Within HISS, a Si dangling bond (backed by three Si, a model of the Pb1 centre) near the interface of interface model 2 of SiO2 on Si(001) (1.1 Å deep in Si, measured from interface 2) (remark: one site in one model; shallow levels aren't counted) is found to have a stable charge state at the Si VBM of 1 e and a thermodynamically stable charge state for EF at the Si CBM of 0.00 e.